Computed values

r2SCAN meta-GGA predicts that orthorhombic Co5 O9 (Immm) has a crystal density of 5.80 g/cm³, a decomposition energy (negative if stable) of 121 meV atom⁻¹, an E_coh of 4.58 eV atom⁻¹ and a density of states at the Fermi level of 0.34 per eV per atom.

r2SCAN meta-GGA gives rhombohedral B1 In1 O2 (R3) a crystal density of 4.30 g/cm³, a decomposition energy (negative if stable) of 119 meV atom⁻¹ and an E_coh of 5.46 eV atom⁻¹.